SnPt₂S₆ [P3̄1m] | HSE06+D3 | volume 20 Å³/atom
RuLa₃ [Pnma] | GGA-PBE | density 6.95 g/cm³ | energy above competing phases -1 meV/atom | cohesive energy 5.08 eV/atom | states at Fermi level 1.20 per eV per atom
zinc silicon diphosphide [Pna2₁] | HSEsol | formation energy -0.4 eV/atom [observed: ZnSiP2 (I-42d): formation enthalpy = -123.9 kJ/mol, or -0.321 eV/atom]
Be₂Co₃Nb₃P [P6̄] | r2SCAN meta-GGA | volume 12 Å³/atom